DFT results

When InAgSr2O4 (space group P4/mmm) is calculated with PW91, the effective mass of electrons is 0.31 m_0.
When Al3ScO6 (space group P-3m1) (under 8 GPa pressure) is calculated with TPSS, the effective mass of electrons is 1.84 m_0.
When paraelectric hexagonal GaYO3 is calculated with DFT (PBE), the effective mass of electrons is 0.35 m_0.
We ran rVV10 on a two-dimensional (2D) nanosheet of Ga2AlIn3Se6 (+2.4% equibiaxial in-plane strain) and found that its effective mass of electrons is 0.17 m_0.
When ordered GeS0.5Se0.5 (space group P21/c) is calculated with r2SCAN+rVV10, the effective mass of electrons is 0.28 m_0.
When In3Al5P8 (space group Cm) is calculated with DFT (r2SCAN) (remark: doubtful), the effective mass of electrons is 0.35 m_0.
We ran DFT (r2SCAN) on ScAl3N4 (space group P3m1) and found that its effective mass of electrons is 0.96 m_0.
When PtSnS2Se2 (space group P-3m1) is calculated with WC (remark: doubtful: the gap is so narrow that the bands may be inverted), the effective mass of electrons is 0.32 m_0.
We ran WC on GaAl2N2As (space group P21) and found that its effective mass of electrons is 0.18 m_0.
When In4Si3O12 (space group I-43d) is calculated with DFT-LDA, the effective mass of electrons is 0.29 m_0.
When ordered K1.5Li0.5O (space group Pn-3m) is calculated with DFT-LDA, the effective mass of electrons is 0.41 m_0.
When BN (space group P-6m2) ((0001) in-plane biaxial strain of +4.5%) is calculated with DFT-LDA, the effective mass of electrons is 0.91 m_0.